Simulation summary

Compound	Symmetry	Method	Result
Co3Cu3Bi2	Amm2	GGA-PBEsol	magnetization M 0.5 μ_B/atom
MgCd3Zn2Te6	P3m1	GGA-PBEsol	average volume per atom 32 Å³/atom
ScSeCl	Pmmn	MACE-MPA-0+D3(BJ) (machine-learned potential)	frequency of the lowest Γ-point optical mode (negative values denote imaginary frequencies) 78.37 cm⁻¹
Ni4V2Ge5	Ibam	r²SCAN	longest Ge–neighbour distance in the first coordination sphere 2.652 Å